| formula | symmetry | system | theory | remark | result |
|---|---|---|---|---|---|
| ordered In0.4Ga0.6P | Imm2, orthorhombic | (100) in-plane biaxial strain of +0.8% | DFT-HSE06 | - | electron effective mass 0.11 m_e |
| Nb4Rh5V | P4/mmm, tetragonal | +1.5% biaxial strain in (001), no Poisson relaxation | DFT-r2SCAN | - | calculated band-gap energy 0.00 eV |
| PSnTe2Y4 | Imma, orthorhombic | - | DFT-HSE06 | - | D(E) averaged from about 0.4 eV below to about 0.4 eV above EF 0.230 states/eV per atom |
| GeO3Sn | R-3, rhombohedral | uniaxial strain ε = -1% along [11-20] | r2SCAN+rVV10 | doubtful | electron effective mass 0.86 m_e |